DFT results

We ran GGA-PBEsol on vacancy-compensated Sr-doped Pca2₁ HfO2, Sr on 3.12% of cation sites and vacancies on 1.56% of O sites ((001)-oriented film at -3% epitaxial strain, biaxial, one Hf31SrO63 special quasirandom structure, uniform switching in which polar layers become spacers and vice versa) (remark: the same calculation in r2SCAN+rVV10 missed its lab check; real films switch at far lower fields) and found that its intrinsic coercive field for forward switching, from the steepest slope of the energy path is 15.3 MV/cm and its intrinsic coercive field from the maximum slope of the switching path, backward is 14.2 MV/cm. When the gas-phase reaction InMe2(SH) → InMe2 + SH is calculated with a collision-limit estimate on PBE0-D3(BJ) (remark: not checked against measurements), the log10 of the upper limit to the high-pressure-limit rate constant (s⁻¹) at 200 °C is -18.9, the log10 of the upper limit to the high-pressure-limit rate constant (s⁻¹) at 300 °C is -12.6 and the log10 of the upper limit to the high-pressure-limit rate constant (s⁻¹) at 400 °C is -8.1. We ran r2SCAN+rVV10 on rev-vdW-DF2 geometries on an ordered monolayer of the carboxylic acid C19H38O2 (R-COOH → RCOO* + H*, R = octadecyl, H* on a surface anion) on bare m-HfO2(001) surface (remark: this kind of calculation missed its lab check; at one density or more, includes a rearrangement of the surface) and found that its grafting density that minimizes the energy per molecule (candidates 2.53 and 3.79) is 2.53 molecules/nm². When Hf(NH2)Cl4(a) → Hf(NH2)Cl3(a) + Cl(a) on HfN(100)-Hf/N is calculated with harmonic transition-state theory on optB88-vdW//rev-vdW-DF2 (remark: the same calculation in rev-vdW-DF2 missed its lab check on barriers; the program warned about an electronic state), the lg(k_fwd/s⁻¹) at 200 °C is 5.6, the lg(k_fwd/s⁻¹) at 300 °C is 6.8, the lg(k_fwd/s⁻¹) at 400 °C is 7.7 and the log10 of the backward rate constant in site⁻¹ s⁻¹ at 300 °C and unit coverages is 2.9. We ran B2GP-PLYP-D3(BJ)//ωB97X-D3(BJ) on the gas-phase dissociative electron attachment e⁻ + In(O)Me → InMe + O⁻ (remark: not checked against measurements) and found that its minimum energy thermochemically required for the reaction at 0 K is 2.07 eV. We ran r2SCAN+rVV10 on the reaction Mo(CO)6 → Mo(CO)5* + CO* at a full inhibitor layer of 2,2,6,6-tetramethyl-3,5-heptanedione (enol) (bound by Hthd → C11H19O2* + ½ H2; 1.3 per nm²) on bare (110) face of tungsten (1.48 nm² supercell) (remark: not checked against measurements; from a constrained structure, not a true saddle; the top may be a constrained point on the way into the layer) and found that its transition-state level, with the zero of energy at the separated reactants is 0.55 eV and its inhibitor-induced shift in transition-state energy (inhibited minus uninhibited surface, each at its best site) is 6.15 eV. When an F atom (bonded to Hf; accepting an H bond from O; one of 3 alike) of intact adsorbed HfF4 on (111) face of TiN with a full O adlayer, one-third H-capped, occupying the positions of the missing next N layer (θ = 1.08 nm⁻²) is calculated with r2SCAN ΔSCF on r2SCAN+rVV10 geometries (remark: not checked against measurements; an idealized termination), the F 1s BE shift (after adding the work function of the surface without adsorbates, reference: F attached to Hf in HfF4 vapor) is -3.03 eV, the initial-state contribution to the F 1s core-level shift relative to F bonded to Hf in gas-phase HfF4, with the work function of the adsorbate-free surface added is -1.20 eV and the electronic relaxation part of the work-function-corrected fluorine 1s XPS shift vs. F attached to Hf in HfF4 vapour (Φ of the adsorbate-free surface added) is -1.83 eV. We ran r2SCAN+rVV10 on the reaction O-H* + Hf(NMe2)4 → O-Hf(NMe2)3* + HNMe2 (Hf(NMe2)4 = tetrakis(dimethylamido)hafnium) at a full inhibitor layer of aniline (bound by aniline + OH* → C6H6N* + H2O; 2.7 per nm²) on non-crystalline TiO2 with 4.1 surface OH groups per square nanometer (1.46 nm² supercell) (remark: one patch of a glass that a learned potential made) and found that its Bader charge of the reacting O atom at the transition state is -1.20 e, its Bader charge of the reacting H atom at the transition state is 0.57 e, its Bader charge of the reacting Hf atom at the transition state is 2.52 e and its Bader charge of the reacting N atom at the transition state is -1.25 e. We ran HSE06 (relaxed in HSE06) on interstitial oxygen in amorphous indium zinc oxide (In:Zn = 1:3) (at a site where it rests at charge 0 as a peroxide ion, with O bonded to Zn at 1.95 Å, In at 2.21 Å, and O bonded to Zn at 1.95 Å, Zn at 2.06 Å, Fermi level at the conduction band minimum, against ½O2) (remark: a learned potential made the glass; not checked against measurements, and a related check on crystals missed; one site in one model; includes a lasting rearrangement of the glass) and found that its formation energy in charge state -1 is 0.94 eV and its formation energy in charge state -2 is -0.12 eV. We ran ωB97M-V/SMD//B3LYP-D4 on the intermediate in the aqueous cleavage of the Sn-O bond of Sn(OH)3-OSi(OH)3 (a cluster model of a silicate of Sn) by HF (3 further explicit waters, etchant at 1 mol/L, a path on which the metal first binds the new group; at this point: with the bond whole and a new group other than water on the metal) and found that its Sn-O WBO (bond to leaving group) is 0.28, its IAO-derived charge of the tin center is 2.00 e, its intrinsic atomic orbital (IAO) charge of the departing oxygen is -0.87 e and its Wiberg bond order of the new Sn–F bond is 0.47. We ran DD-r2SCAN on a Mo interstitial (Mo_i) in wurtzite gallium mononitride (most stable geometry for each charge state) (remark: not checked against measurements) and found that its relaxation volume in charge state +3 with the Fermi level at the valence band maximum is 18.8 Å³, its relaxation volume in charge state +3 with the Fermi level at the conduction band minimum is 36.9 Å³, its strain derivative of the defect formation energy, dE_f/dε, for biaxial tension in the (001) plane, q = +3, E_F at the VBM is -496 meV/%, its dE_f/dε for uniaxial stress ∥ [100] (ε > 0 in tension, q = +3, E_F = E_VBM, min. over orientations) is -178 meV/% and its strain coefficient of the formation energy (tension positive) for uniaxial loading along [100] with free lateral relaxation, most positive over orientations, charge +3, Fermi level at E_V is -161 meV/%. When an In atom (bonded to 6 O; 3.85 Å from the defect) at interstitial H (charge -1; as a hydroxyl; nearest metals In at 2.6 Å, In at 2.6 Å, In at 3.2 Å, Ga at 3.2 Å and In at 3.3 Å) in amorphous In-Ga-O with In:Ga = 3:1 is calculated with r²SCAN (remark: such values missed their lab check, which had only other elements; a learned potential made the glass; it may ionize in a larger cell; metals trap two of the electrons, and in HSE06 such forms are almost never as stable as charge +1), the C_Q (e²qQ/h) of ¹¹⁵In is -116 MHz and the electric field gradient asymmetry parameter is 0.51. We ran r²SCAN on a Ga atom (bonded to 4 O; 3.55 Å from the defect) at an O vacancy holding one H (charge -1; as H on metal; the missing O was bonded to 3 In; nearest metals In at 1.6 Å, In at 2.1 Å, In at 2.2 Å, Ga at 2.9 Å and Ga at 3.5 Å) in amorphous InGaZnO4 quenched at 3 K/ps (remark: such values missed their lab check; a learned potential made the glass; metals trap two of the electrons, and in HSE06 such forms are almost never as stable as charge +1; the sign means little, as η is near 1) and found that its ⁷¹Ga C_Q is 21.9 MHz and its electric field gradient asymmetry parameter is 0.93. We ran r²SCAN on tungsten on the indium site with added hydrogen near the interface of a-Al2O3 on a-In3GaZn2O8 (2.5 Å into the a-In3GaZn2O8 from interface 1) (remark: one site in one model; includes a wider rearrangement of the stack; its depth differs with its charge; not checked against measurements) and found that its binding energy relative to interstitial H 5.3 Å into amorphous In3GaZn2O8, bound positive, Fermi level at the amorphous In3GaZn2O8 valence band edge is 0.28 eV, its E_b (positive if bound) vs. interstitial H 5.3 Å into amorphous In3GaZn2O8, E_F at mid-gap of amorphous In3GaZn2O8 is 0.28 eV and its E_b (positive if bound) vs. interstitial H 5.3 Å into amorphous In3GaZn2O8, E_F at the conduction band minimum of amorphous In3GaZn2O8 is 0.28 eV. We ran PBE0-D3(BJ) on the gas-phase reaction AlMeCl2(NH2Me) → AlMeCl2 + MeNH2 (remark: this method missed its lab check) and found that its bond dissociation enthalpy at 298 K is 150.0 kJ/mol and its reaction entropy change at 298 K, 1 bar is 157 J/(mol K). When an isolated system of one neutral helium atom and one neutral molybdenum atom (most stable electronic state found, E = 0 for the dissociated atoms) is calculated with scalar-relativistic Hartree-Fock (remark: not checked against measurements), the E_int at R = 0.07 Å is 9958.9 eV, the E_int at R = 0.1 Å is 5815.6 eV, the E_int at R = 0.125 Å is 4025.9 eV, the E_int at R = 0.15 Å is 2917.5 eV, the E_int at R = 0.2 Å is 1701.6 eV and the E_int at R = 0.25 Å is 1104.9 eV. When conversion of the ring species cyclo[CH2CH2CH2CH2CH]* to cyclo[CH2CH2CH2CHCH]* with release of H* onto Al/Ir-terminated IrAl(110) is calculated with RPBE//rev-vdW-DF2 (remark: not checked against measurements), the reaction energy with each species adsorbed separately is -0.45 eV. When vacancy-assisted diffusion of substitutional N on Si sites in 3C-carborundum (F-43m) (path: the lowest for long-range travel, charge -1) is calculated with HSE (remark: a rival form or path lies close; not checked against measurements), the lowest eigenvalue of the saddle-point elastic dipole tensor relative to the orientation-averaged ground state (positive for lattice expansion) is -11.8 eV, the middle eigenvalue of ΔP = P_saddle − ⟨P_ground state⟩, with ⟨ ⟩ the average over orientations (positive for lattice expansion) is 19.1 eV and the ΔP_max, largest principal elastic dipole of the transition state after subtracting the orientation-averaged ground-state dipole (positive for dilatation of the crystal) is 32.8 eV. When the reaction SiH2N(C(CH3)(NCH(CH3)2))(CH(CH3)2)* → SiHN(C(CH3)(NCH(CH3)2))(CH(CH3)2)* + H* on Co/Si-terminated CoSi(100) is calculated with rev-vdW-DF2, the Si-H bond length in the transition state (breaking bond) is 2.33 Å, the ν‡ (magnitude of the imaginary frequency, fixed slab) is 251 cm-1, the net Bader charge of the adsorbate at the transition state is -0.18 e and the ZPE correction to E_a,fwd is -0.08 eV. When Ti-site co-substituted CaTiO3 perovskite (1 Mg + 2 Ta, 8-f.u. cell) (most favorable arrangement found, cell and ions relaxed, space group P1, referred to pseudo-cubic axes a ≤ b ≤ c) is calculated with GGA-PBEsol (remark: not checked against measurements; the cell is polar, so this may be a frozen ferroelectric's response; includes local shifts around the defects), the ionic polarisation (point-charge model, formal valences) is 4.9 μC/cm2. We ran binary-encounter-Bethe (BEB) theory on Hartree-Fock orbitals with an ωB97M-V threshold on gaseous ZnEt2(AsH3) (name: (arsine)diethylzinc) (remark: not checked against measurements) and found that its rate coefficient for ionization by electron impact (Maxwell–Boltzmann distribution, k_BT_e = 2 eV) is 6.3e-16 m³/s, its rate coefficient for ionization by electron impact (Maxwell–Boltzmann distribution, k_BT_e = 3 eV) is 4.6e-15 m³/s, its rate coefficient for ionization by electron impact (Maxwell–Boltzmann distribution, k_BT_e = 5 eV) is 2.8e-14 m³/s and its rate coefficient for ionization by electron impact (Maxwell–Boltzmann distribution, k_BT_e = 10 eV) is 1.4e-13 m³/s. We ran HSE on polar orthorhombic (Pca21) ZrO2 with Y on 6.25% of the cation sites, Si on 3.12% of the cation sites and compensating vacancies on 1.56% of the O sites (stress-free, one quasi-random Zr29Y2SiO63 cell, single domain, axis 1 the long one and 3 along the polarization as counted from fluorite) (remark: not checked against measurements) and found that its piezo coefficient d31 is -1.6 pm/V, its piezo coefficient d32 is -2.1 pm/V, its piezo coefficient d15 is 0.5 pm/V and its piezo coefficient d24 is 10.6 pm/V. We ran transition-state theory on r2SCAN+rVV10 on one adsorbed Ag atom at a close-packed step edge of Ag(100) (remark: this method missed its lab check on barriers) and found that its Γ_edge per path for hops along the step foot at 25 °C is 1.2e+07 s⁻¹, its Γ_edge per path for hops along the step foot at 100 °C is 1.4e+08 s⁻¹, its Γ_edge per path for hops along the step foot at 250 °C is 2.3e+09 s⁻¹ and its Γ_edge per path for hops along the step foot at 400 °C is 1.1e+10 s⁻¹. We ran LDA on r2SCAN+rVV10 geometries on a free-standing Hf0.5Zr0.5O2 slab (parent phase: tetragonal P42/nmc, orientation: (110), cation layers: 6) (indexing cell: 3.6 × 3.6 × 5.2 Å, cation order: alternating Hf/Zr planes, HF coverage: 1 per 26 Å² cell on each face) (remark: not checked against measurements) and found that its bulk energy difference ΔE, parent phase minus monoclinic (P21/c) phase is 84.7 meV per cation.